* CdHgS₂ (space group P-4m2), (001) in-plane biaxial strain of -2.25%: PBEsol strain normal to the (001) plane 3.324 %
* CsF₆HfK (space group P3m1): PBEsol density 4.800 g/cm³, mean distance to the nearest neighbour 2.194 Å, lattice constant a 6.180 Å, lattice constant c 4.858 Å, mean distance from the K site to its 12 nearest neighbours 3.128 Å